Task: estimate the r²SCAN result for a (112)-oriented surface of tetragonal YHf2Au7 [P4/nmm].
Answer: surface energy 1.22 J/m2